beta-Si3N4, silicon self-interstitial, charge -3, spin 1/2, about C3h symmetry, nucleus: Si with 3 Si at 2.34 Å, part of the defect and with the most spin; r2SCAN on HSE06 geometries (remark: the isotropic part lacks core polarization); isotropic ²⁹Si hyperfine coupling a -72.2 MHz; axial ²⁹Si hyperfine coupling b (A∥ = a + 2b) -72.4 MHz
Si-I, silver on a lattice site, charge 0, spin 1/2, about Cs symmetry, nucleus: Si with 3 Si at 2.32 to 2.34 Å and 1 Ag at 2.45 Å, 4.0 Å from the atom with the most spin; HSE06 (remark: not the lowest state that a search found; not HSE06's ground state; may be spin-contaminated; sensitive to the k-mesh; rough, as it's sensitive to the k-mesh; the isotropic part lacks core polarization); isotropic ²⁹Si hyperfine coupling a -104 MHz; axial ²⁹Si hyperfine coupling b (A∥ = a + 2b) -28.0 MHz
3C-SiC (space group No. 216), vacancy on the silicon sublattice complexed with a vacancy on the carbon sublattice, 3C polytype, charge +1, spin 3/2, about C3v symmetry, nucleus: Si with 4 C at 1.84 to 1.89 Å, 1.84 Å from the atom with the most spin, mean of 6 alike; DD-PBE0 on HSE06 geometries (remark: a state with opposed spins is lower; not HSE06's ground state; the isotropic part lacks core polarization); isotropic ²⁹Si hyperfine coupling a 9.96 MHz; axial ²⁹Si hyperfine coupling b (A∥ = a + 2b) 0.19 MHz
quartz (SiO2) (space group No. 154), interstitial carbon, charge -1, spin 1/2, about C1 symmetry, nucleus: Si with 5 O at 1.64 to 1.84 Å, 3.01 Å from the atom with the most spin; HSE06 (remark: the isotropic part lacks core polarization); isotropic ²⁹Si hyperfine coupling a -34.3 MHz; axial ²⁹Si hyperfine coupling b (A∥ = a + 2b) -3.23 MHz